First-principles data

BaCsGa2Sn2 in P6_3/mmc, hexagonal was studied in r²SCAN, where its bulk elastic modulus equals 29 GPa.
Within r²SCAN, NaRh2As2 in I4/mmm is found to have a bulk elastic modulus of 55 GPa.
Within GGA-PBE, Be2Re in Fd-3m, cubic is found to have a bulk elastic modulus of 244 GPa.
Within r²SCAN, CuSi2Zr in P4/nmm, tetragonal is found to have a bulk elastic modulus of 137 GPa.
Within r²SCAN, Cu2Ge2Sc in I4/mmm, tetragonal is found to have a bulk elastic modulus of 115 GPa.
H3MoRu2 in P3m1, trigonal was studied in r²SCAN, where its bulk elastic modulus equals 281 GPa.
NaPd3Sr2Zn2 in Cmcm, orthorhombic was studied in r²SCAN, where its bulk elastic modulus equals 52 GPa.
Within r2SCAN+U, NiMn2PtO6 in Cmmm is found to have a bulk elastic modulus of 191 GPa.
Ba2NiUO6 in Fm-3m was studied in r2SCAN+U, where its bulk elastic modulus equals 125 GPa.
strontium hexafluoroplumbate (SrPbF6) in R-3, rhombohedral was studied in r2SCAN+rVV10, where its bulk elastic modulus equals 56 GPa.
Within r²SCAN, barium hexafluoroplumbate (BaPbF6) in R-3, rhombohedral is found to have a bulk elastic modulus of 43 GPa.
Within r2SCAN+rVV10, C4Na3Pt2Rb in P-3m1, trigonal is found to have a bulk elastic modulus of 50 GPa.
Within r²SCAN, CsLuSe2 in P6_3/mmc, hexagonal is found to have a bulk elastic modulus of 40 GPa.
Al2As2K2O7 in P-3m1, trigonal was studied in r2SCAN+rVV10, where its bulk elastic modulus equals 63 GPa.
palladium(II) fluoride (PdF2) in P2_1/c, monoclinic was studied in r²SCAN, where its bulk elastic modulus equals 102 GPa.
Within r2SCAN+rVV10, MgPdF6 in P-1 is found to have a bulk elastic modulus of 36 GPa.
Within r²SCAN, Ir5P2Y2 in R-3m, rhombohedral is found to have a bulk elastic modulus of 215 GPa.
Within r²SCAN, TaNb3Fe2B4 in Amm2 is found to have a bulk elastic modulus of 253 GPa.
Au2CuLaSi in I4mm, tetragonal was studied in r²SCAN, where its bulk elastic modulus equals 111 GPa.
BCMo3 in Cmcm, orthorhombic was studied in r²SCAN, where its bulk elastic modulus equals 314 GPa.
Within r2SCAN+rVV10, RbKSe in F-43m is found to have a bulk elastic modulus of 17 GPa.
Within r²SCAN, half-Heusler NiSbSc in F-43m, cubic is found to have a bulk elastic modulus of 113 GPa.
Within r²SCAN, BiIn2O6Rb in R-3, rhombohedral is found to have a bulk elastic modulus of 49 GPa.
Within r2SCAN+rVV10, Th2Se3S in Pmc21 is found to have a bulk elastic modulus of 95 GPa.